## amorphous InGaZnO4 of low density (5.53 g/cm³), Zn atom (bonded to 4 O; to 5 O without the defect; 3.35 Å from the defect) at interstitial H (charge -1; as a hydroxyl; nearest metals Ga at 2.2 Å, Zn at 2.4 Å, In at 2.7 Å, Ga at 2.8 Å and Zn at 2.9 Å)
DFT-r2SCAN results
remark: such values missed their lab check; a learned potential made the glass; metals trap two of the electrons, and in HSE06 such forms are almost never as stable as charge +1; includes a lasting rearrangement of the glass
C_Q(⁶⁷Zn): 12.6 MHz
electric field gradient asymmetry parameter: 0.38